| Compound | Space group | System | Theory | Result |
|---|---|---|---|---|
| TaNbP2 | P-6m2 | - | r2SCAN meta-GGA | lowest ω_opt(Γ) (< 0 if imaginary) 186.5 cm⁻¹ |
| Pb8Se7Te | C2/m | (100) biaxial strain, ε = +1% | GFN1-xTB (tight binding) | ΔE vs. the undeformed cell 1.230 meV per atom; mean in-plane normal stress in the tension-positive convention 0.789 GPa |